DFT results

formula; symmetry; method; remark; barrier to splitting adsorbed N2 in RPBE [eV]; energy of N2's fragments side by side in RPBE [eV]; transition-state energy for splitting N2 in RPBE [eV]
(1 3 1) Rh2NiLa2 surface; Cmce; RPBE; on (131), next to La, Ni and Rh; 0.89; -0.41; 0.311